Simulation summary

Formula  Case  Functional  Remark  Result
amorphous SiO2 with 4.1 Si-CH3 per nm²  N atom (in a molecule with no bond to the surface; bonded to N and C) of intact adsorbed benzotriazole, coverage 0.69 per nm²  PBEsol ΔSCF on r²SCAN+rVV10 geometries  its lab check passed, but had no case like this; one small patch, and a learned potential made the glass  N 1s binding energy (referenced to the vacuum level of the adsorbate-free surface, calibrated to one measured line) 403.95 eV
β-Si3N4(0001) slab terminated by 6.0 NH2 and 6.0 NH per square nanometer of surface  surface N atom (bonded to 2 H and Si, and to Si of the adsorbate; donating an H bond to N; level with the adsorbate-free surface's top heavy atom) beside the adsorbed product of the step N-H* + N-Si(SiCl3)Cl2* → (N)2Si(SiCl3)Cl* + HCl (earlier: Si2Cl6 binds at N-H and loses Cl as HCl; SiCl3 = trichlorosilyl), coverage 0.67 per nm²  HSE06 ΔSCF on r²SCAN+rVV10 geometries  its lab check passed, but had no case like this; the product may have lower forms  N 1s binding energy (referenced to the vacuum level of the adsorbate-free surface, calibrated to one measured line) 402.68 eV; binding energy offset of the nitrogen 1s photoemission peak from the substrate's own peak 2.24 eV